compound & system & theory & EA [eV] \\
\hline
Mg2Ga2S5 & free-standing 2D crystal, parallel bilayer, S-on-S stacking & rVV10 & 4.61 \\
Po3Bi2 & sheet, two layers, turned 180°, Po over a deeper Po & HSE06+D3 & 4.44 \\